Calculated properties

a C vacancy with added 3 H near the interface of SiO2 on the polar faces of 4H-SiC, 3.8 Å into the 4H-SiC from interface 1, the Si face, (0001), of 4H-SiC against SiO2 by TASK (remark: one site in one model; the same calculation in HSE06 missed its lab check) -> transition level above valence band of 4H-SiC (+1/0) 1.86 eV, transition level above valence band of 4H-SiC (0/-1) 2.27 eV